| Formula | Symmetry | Case | Theory | Result |
|---|---|---|---|---|
| zinc blende tin carbide (110) | - | slab thickness 7.1 Å, H-passivated | r²SCAN | EA 2.28 eV |
| SrPt2 | Fd-3m | Y substituting for Sr, 1 in 8 | rev-vdW-DF2 | mean density of states in a window of roughly ±0.4 eV centred on E$_F$ 0.593 states/eV per atom |